First-principles data

r2SCAN+rVV10 gives O replacing Te in rhombohedral antimony(III) telluride (on the 6c site with 3 Sb neighbours at a mean 3.00 Å) a d_NN(O–Sb) at q = 0 of 2.04 angstrom and an off-center displacement of O (charge state 0) of 1.11 angstrom.